Calculated properties

With DFT-r2SCAN, we obtain for the (110) Co₄Pt surface (space group No. 87) (film thickness 12.0 Å) an electron work function of 4.1 eV.